DFT results

Task: estimate the r²SCAN result for BaZnSn2Se6 (P1).
Answer: calculated E_g^dir 1.72 eV

Q: What does HSE give for monoclinic CaMgBeN2 (calcium magnesium beryllium nitride) (P2_1/c, monoclinic)?
A: The calculated E_g^dir is 3.40 eV.

Q: What does r²SCAN give for monoclinic BaS4O13 (C2/c, monoclinic)?
A: The calculated E_g^dir is 5.73 eV.

Q: What does HSE give for rhombohedral Ba2BiOsO6 (barium bismuth osmium oxide) (R-3, rhombohedral)?
A: The calculated E_g^dir is 2.39 eV.